DFT results

* SnS$_2$ (Fd$\bar{3}$m): MACE-MPA-0+D3(BJ) (machine-learned potential) average volume per atom 22.7 A^3/atom